Simulation summary

Formula; Symmetry; Case; Method; Remark; Result
reaction cyclo[C(CH3)CH2CH2CHCH]* → MeCpH* + H* on Si-terminated ZrSi2(021) (axes c < a < b); -; MeCpH: 1-methylcyclopentadiene; r2SCAN+rVV10//rev-vdW-DF2; the same calculation in rev-vdW-DF2 missed its lab check; barrier height from the adsorbed reactant to the transition state 1.23 eV
transition state for diffusion of O into the stepped Ru(101̄5) surface; -; the most weakly bound atom of an adsorbed layer of 14.8 O atoms/nm² (15 per cell), with the others left on the surface, between its most stable site on the surface and that up to 2.15 Å deep; rev-vdW-DF2; the highest saddle may be that of a move along the surface; "height h of O above the top atoms of the bare surface 0.70 Å; shortest O–Ru distance 1.84 Å; O–O separation to the closest oxygen atom 2.24 Å; d(O–O) to the nearest other atom of the adlayer 2.24 Å; Bader effective charge of O -0.71 e"
oxidative attack of HO₂⁻ on the Si–Si bond of the SiF₃–SiH₃ cluster model of Si in water; -; 3 further explicit waters, etchant at 1 mol/L, multistep oxidation; DLPNO-CCSD(T)/CBS//B3LYP-D4 plus ωB97M-V/SMD solvation; this method missed its lab check; Gibbs energy of the fourth transition state relative to the separated reactants (Si-O forms, Si-Si breaks, O-O breaks and H transfer, 25 °C) -24.9 kJ/mol
In3AlAs4; P-43m; interstitial Li, an ordered alloy; DD-RSH-CAM; "a lower state may be missing; this method missed its lab check"; "max. stable charge state q 1 e; lowest thermodynamically stable charge state 0.00 e"
pristine GaN(101̄0); -; "surface Ga atom (bonded to 3 N, and to Cl of the adsorbate; level with the adsorbate-free surface's top heavy atom; one of 2 alike) beside intact adsorbed HfCl4, coverage 1.01 per nm²"; PBEsol ΔSCF on r2SCAN+rVV10 geometries; its lab check passed, but had no case like this; Ga 2p3/2 binding energy shift relative to the substrate peak 0.37 eV
free-standing brookite TiO₂(010) slab with 6 cation layers; -; indexed on a 9.2 × 5.4 × 5.1 Å cell, with 2 H2O taken up on each face per 47 Å² cell; r2SCAN+rVV10; not checked against measurements; "ECoN in cation layer 1 from the surface (mean of both sides) 5.0; ECoN in cation layer 2 from the surface (mean of both sides) 5.6; ECoN in cation layer 3 from the surface (mean of both sides) 5.7"
aluminum nitride (AlN); -; Zr–Si complex (Zr_Al–Si_Al), charge +1, spin 1/2, about C1 symmetry, nucleus: Al with 4 N at 1.86 to 1.95 Å, 3.27 Å from the atom with the most spin; r2SCAN on HSE06 geometries; the sign means little, as η is near 1; ²⁷Al nuclear quadrupole coupling constant (NQCC) 4.18 MHz
gas-phase ligand-exchange reaction Si(CH₂CH₃)(CH₃)₃ + Zn(C₂H₅)₂ → Si(CH₂CH₃)₂(CH₃)₂ + Zn(C₂H₅)(CH₃); -; -; ωB97M-V//ωB97X-D3(BJ); not checked against measurements; ΔH‡ (298 K, singlet path, vs. separated reactants) 200.8 kJ/mol